Simulation summary

[PBEsol] NaLaSn2O6 (space group No. 123): average volume per atom = 13.2 Å3/atom
[PBE] ZnGePAs (space group No. 160): average volume per atom = 22.3 Å3/atom